Task: estimate the r2SCAN+rVV10 result for a sheet of CoRe2O8 [P-3m1] (1 layer).
Answer: work function 6.72 eV

Q: What does TASK give for Zn4Sc2MgCa [#166]?
A: The density of states within about 0.2 eV of the Fermi level is 0.436 states/eV per atom.

Q: What does GGA-PBEsol give for ZnRh2Ge [#123]?
A: The lowest optical phonon at the zone centre (negative if imaginary) is 99.92 cm⁻¹.

Q: What does r²SCAN give for the Nb4O5(001) surface [#137] (9.6 Å thin film)?
A: The density of states within about 0.2 eV of the Fermi level is 0.348 states/eV per atom.

Task: estimate the GGA-PBEsol result for the neutral C(Zn) defect in ZnMn3C2 [#194] (48-atom cell, chemical potentials of the pure elements).
Answer: formation energy 3.15 eV

Q: What does MS0 give for NbTaCs6Po8 [#215]?
A: The energy of mixing from Cs3TaPo4 and Cs3NbPo4 in the I-43m structure is 0.010 meV/atom.

Task: estimate the r2SCAN+D3(BJ)-ATM result for CaAu2In2 [I4/mmm].
Answer: density of states within about 0.2 eV of the Fermi level 0.453 states/eV per atom

Q: What does BEEF-vdW give for the neutral H(i) defect in Ir4YGe6 [#121] (supercell size: 33 atoms)?
A: The density of states within about 0.4 eV of the Fermi level is 0.324 states/eV per atom.